{"formula": "Pt(111)/Pt3Ge(101) interface", "xc": "r2SCAN+rVV10", "work of separation [J/m²]": 3.63, "shortest distance across [Å]": 2.60, "contact potential [eV]": 0.454}
{"formula": "I4/mcm Ni2B(110) on P6/mmm NbB2(11-20), fit 3", "xc": "r2SCAN+rVV10", "work of separation [J/m²]": 4.68, "shortest distance across [Å]": 1.97, "contact potential [eV]": -0.0141}
{"formula": "film of Ag(111) on NaF(001)", "xc": "r2SCAN+rVV10", "remark": "this method failed a lab check: a work of adhesion's change between two substrates", "work of separation [J/m²]": 0.360, "work of adhesion (at most twice the metal's surface energy) [J/m²]": 0.356, "contact angle [degrees]": 135}
{"formula": "BaSiO3(001)/GaP(100) interface", "xc": "r2SCAN+rVV10", "work of separation [J/m²]": 0.908, "shortest distance across [Å]": 1.92, "interface dipole [eV]": -2.41}
{"formula": "Rh(111)/BaCO3(100) interface", "xc": "r2SCAN+rVV10", "remark": "this method failed a lab check: work of separation", "work of separation [J/m²]": 0.877}
{"formula": "Fm-3m KI(110) on P63/mmc MoSe2(0001)", "xc": "r2SCAN+rVV10", "work of separation [J/m²]": 0.232, "shortest distance across [Å]": 3.59, "interface dipole [eV]": -0.218}
{"formula": "R-3m Bi3Se4(0001) on P4/nmm BaHBr(001)", "xc": "r2SCAN+rVV10", "remark": "this method failed a lab check: work of separation", "work of separation [J/m²]": 0.193}
{"formula": "HfGeTe4(010)/Ge(110) interface", "xc": "r2SCAN+rVV10", "work of separation [J/m²]": 0.606, "shortest distance across [Å]": 2.74, "interface dipole [eV]": -0.341}